| compound | case | functional | remark | final-state shift ΔE_FS(Si 2p) vs. the mean line inside a-SiO2 without the defect [eV] |
|---|---|---|---|---|
| amorphous Hf0.5Zr0.5O2 on amorphous SiO2 | Si atom (bonded to 4 O at 1.60 to 1.65 Å; 3.4 Å from the defect's centre; 2.3 Å into the amorphous SiO2 from the interface) at interstitial H (charge +1; 2.0 Å into the amorphous SiO2 from the interface) in a stack | PBEsol ΔSCF on HSE06 geometries | atoms' shifts narrowly missed their lab check; one small model of the interface; the frozen core made Si's shifts 12% too large in test molecules | -0.24 |